Simulation summary

At the r²SCAN on HSE06 geometries level, nitrogen on the gallium site (NGa) in hexagonal gallium mononitride (charge +3, spin 1/2, about Cs symmetry, nucleus: Ga with 4 N at 1.93 to 1.97 Å, 4.96 Å from the atom with the most spin) (remark: rough, as it's sensitive to the k-mesh; the isotropic part lacks core polarization; in a test radical the isotropic part was over 25% off the all-electron value) shows an A_iso(⁶⁹Ga) of -5.21 MHz and an axial hyperfine coupling constant b of ⁶⁹Ga (with A∥ = a + 2b) of 0.46 MHz.